With PBEsol, we obtain for V6CoGa (Pm-3) a logarithmic average phonon frequency ω_log of 23.6 meV, a London magnetic penetration depth of the defect-free crystal of 95 nm, a clean-limit coherence length of 7 nm, a superconducting gap anisotropy on the Fermi surface of 27 % and a product λ⟨ω²⟩ of EPC constant and mean square phonon frequency of 659 meV².
Calculations on L12 ZrAl₃ (Pm3̄m) (spin-orbit: if heavy) with r2SCAN yield a logarithmic average phonon frequency ω_log of 24.5 meV, a clean-limit λ_L (r2SCAN, SOC-corrected where applicable) of 34 nm, a coherence length ξ of the defect-free superconductor from r2SCAN, with any correction for spin-orbit interaction of 1880 nm and a product λ⟨ω²⟩ of EPC constant and mean square phonon frequency in r2SCAN, with any SOC correction of 300 meV².
Calculations on Li₄RhH₅ (I4/m) with PBEsol yield a logarithmic average phonon frequency ω_log of 48.2 meV, a London magnetic penetration depth of the defect-free crystal of 55 nm, a clean-limit coherence length of 128 nm, a superconducting gap anisotropy on the Fermi surface of 85 % and a product λ⟨ω²⟩ of EPC constant and mean square phonon frequency of 3449 meV².
With PBEsol, we obtain for Hf₂Ti₃NbN₆ (C2/m) a logarithmic average phonon frequency ω_log of 25.4 meV, a London magnetic penetration depth of the defect-free crystal of 43 nm, a clean-limit coherence length of 28 nm, a superconducting gap anisotropy on the Fermi surface of 36 % and a product λ⟨ω²⟩ of EPC constant and mean square phonon frequency of 1193 meV².
Calculations on LiPdGe (P63/mmc) (spin-orbit: if heavy) with r2SCAN yield a logarithmic average phonon frequency ω_log of 6.5 meV, a clean-limit λ_L (r2SCAN, SOC-corrected where applicable) of 40 nm, a coherence length ξ of the defect-free superconductor from r2SCAN, with any correction for spin-orbit interaction of 134 nm, a r2SCAN pairing gap variation over the Fermi surface, with spin-orbit correction if any of 59 % and a product λ⟨ω²⟩ of EPC constant and mean square phonon frequency in r2SCAN, with any SOC correction of 154 meV².
With PBEsol, we obtain for Zr6N5 (P4/mmm) a logarithmic average phonon frequency ω_log of 23.5 meV, a London magnetic penetration depth of the defect-free crystal of 56 nm, a clean-limit coherence length of 27 nm, a superconducting gap anisotropy on the Fermi surface of 35 % and a product λ⟨ω²⟩ of EPC constant and mean square phonon frequency of 966 meV².
Calculations on NaCl-type ScS with PBEsol yield a logarithmic average phonon frequency ω_log of 18.1 meV, a London magnetic penetration depth of the defect-free crystal of 38 nm, a clean-limit coherence length of 100 nm, a superconducting gap anisotropy on the Fermi surface of 57 % and a product λ⟨ω²⟩ of EPC constant and mean square phonon frequency of 329 meV².
Calculations on PdAu₃Be₄ (R3) with PBEsol yield a logarithmic average phonon frequency ω_log of 20.1 meV, a London magnetic penetration depth of the defect-free crystal of 42 nm, a clean-limit coherence length of 469 nm, a superconducting gap anisotropy on the Fermi surface of 46 % and a product λ⟨ω²⟩ of EPC constant and mean square phonon frequency of 465 meV².